First-principles data

Rh interstitial in a-HfO2, charge 0, mean over cells / HSE06 on r2SCAN geometries (remark: not checked against measurements; a learned potential made the glass) / Em (10 Å, from lowest-energy site): 2.41 eV
one In interstitial in organosilicate glass (SiCOH) with one CH3 per Si, charge +1, mean over cells / r2SCAN+rVV10 on r2SCAN geometries (remark: not checked against measurements; the glass is a bond-switching model) / Em (10 Å, from lowest-energy site): 0.88 eV
single Cu interstitial in amorphous SiO2 containing one OH group for every six Si atoms, charge +1, mean over cells / HSE06 on r2SCAN geometries (remark: not checked against measurements; the glass is a bond-switching model) / Em (10 Å, from lowest-energy site): 0.89 eV
Na interstitial in a-AlN, charge +1, mean over cells / PBEsol on r2SCAN geometries (remark: not checked against measurements; a learned potential made the glass; a lower path may be missing) / Em (10 Å, from lowest-energy site): 3.12 eV
an extra Li atom in amorphous MgSiO3, charge +1, mean over cells / DD-PBE0 on r2SCAN geometries (remark: not checked against measurements; a learned potential made the glass) / Em (10 Å, from lowest-energy site): 1.51 eV
an extra Ge atom in fluorosilicate glass (SiOF) with 7% F, charge +1, mean over cells / r2SCAN+rVV10 on r2SCAN geometries (remark: not checked against measurements; the glass is a bond-switching model) / Em (10 Å, from lowest-energy site): 0.70 eV
Ru interstitial in a-LaAlO3, charge 0, mean over cells / r2SCAN (remark: not checked against measurements; a learned potential made the glass) / Em (10 Å, from lowest-energy site): 2.40 eV
an extra Cu atom in amorphous SiOₓ with x = 1.75, charge +1, mean over cells / r2SCAN (remark: not checked against measurements; the glass is a bond-switching model) / Em (10 Å, from lowest-energy site): 0.81 eV
Zn interstitial in a-Al2SiO5, charge +2, mean over cells / HSE06 on r2SCAN geometries (remark: not checked against measurements; a learned potential made the glass) / Em (10 Å, from lowest-energy site): 2.26 eV
single Cu impurity in phosphosilicate glass at 1 P : 8 Si, charge 0, mean over cells / r2SCAN+rVV10 on r2SCAN geometries (remark: not checked against measurements; the glass is a bond-switching model) / Em (10 Å, from lowest-energy site): 1.24 eV
Li interstitial in a-Si4O5N2, charge +1, mean over cells / r2SCAN (remark: not checked against measurements; a learned potential made the glass) / Em (10 Å, from lowest-energy site): 0.69 eV
an extra Rb atom in amorphous Al2O3, charge +1, mean over cells / DD-PBE0 on r2SCAN geometries (remark: not checked against measurements; a learned potential made the glass; a lower path may be missing) / Em (10 Å, from lowest-energy site): 4.79 eV
an extra Mo atom in amorphous Zr2Al2O7, charge +3, mean over cells / DD-PBE0 on r2SCAN geometries (remark: not checked against measurements; a learned potential made the glass; a lower path may be missing; a saddle is unconfirmed) / Em (10 Å, from lowest-energy site): 5.89 eV
Ca interstitial in a-SiO2, charge +2, mean over cells / DD-PBE0 on r2SCAN geometries (remark: not checked against measurements; a learned potential made the glass) / Em (10 Å, from lowest-energy site): 1.02 eV
Co interstitial in a-Si2N2O, charge 0, mean over cells / PBEsol on r2SCAN geometries (remark: not checked against measurements; a learned potential made the glass; charge or spin leaves the guest in some cells; an electronic state is unsure; the guest binds to a flaw of the glass in some cells) / Em (10 Å, from lowest-energy site): 2.61 eV
an extra Sr atom in organosilicate glass (SiCOH) with CH2 as a quarter of its bridges, charge +2, mean over cells / HSE06 on r2SCAN geometries (remark: not checked against measurements; the glass is a bond-switching model) / Em (10 Å, from lowest-energy site): 1.48 eV
Na interstitial in a-Ta2O5, charge +1, mean over cells / r2SCAN+rVV10 on r2SCAN geometries (remark: not checked against measurements; a learned potential made the glass) / Em (10 Å, from lowest-energy site): 1.52 eV
extra Al atom in porous organosilicate dielectric (SiCOH) with 2 CH3 : 3 Si, charge 0, mean over cells / DD-PBE0 on r2SCAN geometries (remark: not checked against measurements; the glass is a bond-switching model; a lower path may be missing) / Em (10 Å, from lowest-energy site): 2.64 eV
Cu interstitial in a-MgSiO3, charge 0, mean over cells / DD-PBE0 on r2SCAN geometries (remark: not checked against measurements; a learned potential made the glass) / Em (10 Å, from lowest-energy site): 1.86 eV
Ru_i in a-SiOCN:H (11% H), charge 0, mean over cells / DD-PBE0 on r2SCAN geometries (remark: not checked against measurements; the glass is a bond-switching model; an electronic state is unsure; a lower path may be missing) / Em (10 Å, from lowest-energy site): 2.86 eV
an extra Al atom in amorphous Y2O3, charge +1, mean over cells / r2SCAN (remark: not checked against measurements; a learned potential made the glass; charge or spin leaves the guest in some cells; a saddle is unconfirmed; a lower path may be missing) / Em (10 Å, from lowest-energy site): 3.61 eV
an extra Cs atom in hydrogenated amorphous silicon nitride (SiN:H) with 20% H, charge +1, mean over cells / HSE06 on r2SCAN geometries (remark: not checked against measurements; the glass is a bond-switching model; the guest binds to a flaw of the glass in some cells) / Em (10 Å, from lowest-energy site): 4.91 eV
single Mo impurity in organosilicate low-k glass (SiCOH) with one methyl group for each three Si, charge +1, mean over cells / DD-PBE0 on r2SCAN geometries (remark: not checked against measurements; the glass is a bond-switching model) / Em (10 Å, from lowest-energy site): 0.72 eV
an extra Al atom in amorphous MgSiO3, charge +3, mean over cells / r2SCAN+rVV10 on r2SCAN geometries (remark: not checked against measurements; a learned potential made the glass; a lower path may be missing) / Em (10 Å, from lowest-energy site): 4.03 eV
K interstitial in a-Na2Si2O5, charge +1, mean over cells / HSE06 on r2SCAN geometries (remark: not checked against measurements; a learned potential made the glass) / Em (10 Å, from lowest-energy site): 1.08 eV
an extra Zn atom in amorphous Ta2O5, charge +2, mean over cells / HSE06 on r2SCAN geometries (remark: not checked against measurements; a learned potential made the glass) / Em (10 Å, from lowest-energy site): 1.41 eV
an extra Cu atom in fluorosilicate glass (SiOF) with 7% F, charge 0, mean over cells / HSE06 on r2SCAN geometries (remark: not checked against measurements; the glass is a bond-switching model) / Em (10 Å, from lowest-energy site): 0.36 eV
an extra Cu atom in amorphous TeO2, charge 0, mean over cells / r2SCAN (remark: not checked against measurements; a learned potential made the glass; charge or spin leaves the guest in some cells) / Em (10 Å, from lowest-energy site): 1.28 eV
Mo interstitial in a-TiO2, charge +6, mean over cells / HSE06 on r2SCAN geometries (remark: not checked against measurements; a learned potential made the glass; a saddle is unconfirmed; a lower path may be missing) / Em (10 Å, from lowest-energy site): 6.12 eV
single In impurity in hydrogenated a-SiC with 42% H, charge 0, mean over cells / DD-PBE0 on r2SCAN geometries (remark: not checked against measurements; the glass is a bond-switching model) / Em (10 Å, from lowest-energy site): 1.92 eV
one excess Y atom in methyl-terminated silicate glass (SiCOH) having 2 methyl groups per 3 Si atoms, charge +1, mean over cells / r2SCAN (remark: not checked against measurements; the glass is a bond-switching model; charge or spin leaves the guest in some cells; a lower path may be missing; an electronic state is unsure; a saddle is unconfirmed) / Em (10 Å, from lowest-energy site): 4.49 eV
K interstitial in a-AlN, charge +1, mean over cells / HSE06 on r2SCAN geometries (remark: not checked against measurements; a learned potential made the glass; a lower path may be missing) / Em (10 Å, from lowest-energy site): 4.44 eV